Simulation summary

tetragonal Sn5Cu3O8 [P4mm, No. 99], biaxially strained by -0.75% in the (001) plane; DFT (PBEsol); density of electronic states g(E) within roughly 0.4 eV on either side of the Fermi level: 0.282 states/eV per atom
monoclinic H2InFeSe4 [Pm, No. 6]; DFT (PBEsol); density of electronic states g(E) within roughly 0.4 eV on either side of the Fermi level: 0.411 states/eV per atom
monoclinic Nb6C5 [C2/m, No. 12], biaxially strained by +2.4% in the (001) plane; LDA (VWN); density of electronic states g(E) within roughly 0.4 eV on either side of the Fermi level: 0.357 states/eV per atom
trigonal Hf2TiNb3N6 [P3m1, No. 156], +3% [11-20] uniaxial strain, lateral dimensions fixed; DFT (PBEsol); density of electronic states g(E) within roughly 0.4 eV on either side of the Fermi level: 0.405 states/eV per atom